Computed values

We ran r2SCAN meta-GGA on PbPdNd$_{2}$ in Amm2, no. 38 and found that its formation energy per atom is -0.77 eV atom⁻¹.
We ran r2SCAN+rVV10 on SrSiN$_{2}$ in P2$_{1}$/c, no. 14 and found that its formation energy per atom is -1.46 eV atom⁻¹.
We ran r2SCAN meta-GGA on Sn$_{2}$ZnCa in P3m1, no. 156 and found that its formation energy per atom is -0.43 eV atom⁻¹.
When ZrVSbO7 in P21/m is calculated with r2SCAN+rVV10, the formation energy per atom is -2.55 eV atom⁻¹.
We ran r2SCAN meta-GGA on Na2ZnGe in P63/mmc and found that its formation energy per atom is -0.20 eV atom⁻¹.
When AgHf$_{2}$O$_{6}$B in Pbca, no. 61 is calculated with r2SCAN meta-GGA, the formation energy per atom is -2.91 eV atom⁻¹.
We ran r2SCAN meta-GGA on CdCo$_{2}$Zr$_{2}$ in P4/mbm, no. 127 and found that its formation energy per atom is -0.21 eV atom⁻¹.
We ran r2SCAN meta-GGA on Cr$_{4}$Mg$_{2}$ScLiSi$_{4}$ in P4/nmm, no. 129 and found that its formation energy per atom is -0.22 eV atom⁻¹.
We ran r2SCAN meta-GGA on GaKO$_{2}$ in R3, no. 146 and found that its formation energy per atom is -1.97 eV atom⁻¹.
We ran r2SCAN+rVV10 on Bi$_{3}$AlInCu$_{3}$ in P2$_{1}$/c, no. 14 and found that its formation energy per atom is -0.06 eV atom⁻¹.
When MnCr2S4 in C2/m is calculated with r2SCAN meta-GGA, the formation energy per atom is -1.08 eV atom⁻¹.
When Ba(BF4)2 in Fddd is calculated with r2SCAN meta-GGA, the formation energy per atom is -3.48 eV atom⁻¹.
When GaCuGeP$_{3}$ in P2, no. 3 is calculated with r2SCAN+rVV10, the formation energy per atom is -0.23 eV atom⁻¹.
We ran r2SCAN+rVV10 on TeS$_{2}$ in P2$_{1}$2$_{1}$2, no. 18 and found that its formation energy per atom is 0.05 eV atom⁻¹.
When GaHf in C2/c, no. 15 (spin-unpolarized) is calculated with r2SCAN meta-GGA, the formation energy per atom is -0.51 eV atom⁻¹.
We ran r2SCAN+rVV10 on In2RuMoSe6 in P-1 and found that its formation energy per atom is -0.53 eV atom⁻¹.
We ran r2SCAN+U on MnSi2B2O8 in P321 and found that its formation energy per atom is -2.76 eV atom⁻¹.
We ran r2SCAN meta-GGA on RhSr$_{2}$Se$_{3}$F in C2/m, no. 12 and found that its formation energy per atom is -1.92 eV atom⁻¹.
When V$_{2}$TiHg$_{6}$S$_{6}$ in R$\bar{3}$, no. 148 is calculated with r2SCAN meta-GGA, the formation energy per atom is -0.70 eV atom⁻¹.
When Mo$_{3}$GaO$_{6}$ in C2/m, no. 12 is calculated with r2SCAN meta-GGA, the formation energy per atom is -1.86 eV atom⁻¹.
We ran r2SCAN+rVV10 on Al$_{2}$BiSe$_{5}$ in P$\bar{1}$, no. 2 and found that its formation energy per atom is -0.67 eV atom⁻¹.
In experiments on AgBr (Fm-3m), the formation enthalpy is -100.37 kJ/mol (298 K). When AgBr in P6$_{3}$/mmc, no. 194 is calculated with r2SCAN+rVV10, the formation energy per atom is -0.43 eV atom⁻¹.
When Zr$_{3}$O$_{7}$ in Pc, no. 7 is calculated with r2SCAN+rVV10, the formation energy per atom is -3.37 eV atom⁻¹.
When Ba3Fe4Zn2As4P2 in I-4m2 is calculated with r2SCAN meta-GGA, the formation energy per atom is -0.71 eV atom⁻¹.
When Ru$_{2}$HfTe$_{6}$ in Pm, no. 6 is calculated with r2SCAN+rVV10, the formation energy per atom is -0.49 eV atom⁻¹.
When SnSbTe in P$\bar{3}$m1, no. 164 is calculated with r2SCAN+rVV10, the formation energy per atom is -0.18 eV atom⁻¹.
When Ir$_{2}$ScCu$_{3}$O$_{6}$ in P6$_{3}$/mcm, no. 193 is calculated with r2SCAN meta-GGA, the formation energy per atom is -1.24 eV atom⁻¹.
When LiMgIrH6 in F-43m is calculated with r2SCAN meta-GGA, the formation energy per atom is -0.49 eV atom⁻¹.
When CuY$_{3}$As$_{2}$O$_{2}$ in P$\bar{6}$m2, no. 187 is calculated with r2SCAN+rVV10, the formation energy per atom is -2.33 eV atom⁻¹.
When NiCoGe in P6$_{3}$/mmc, no. 194 is calculated with r2SCAN meta-GGA, the formation energy per atom is -0.07 eV atom⁻¹.
We ran r2SCAN+rVV10 on Mo2Se5 in P1 and found that its formation energy per atom is -0.63 eV atom⁻¹.
When rhombohedral AlBiO$_{3}$ in R3c, no. 161 is calculated with r2SCAN meta-GGA, the formation energy per atom is -2.26 eV atom⁻¹.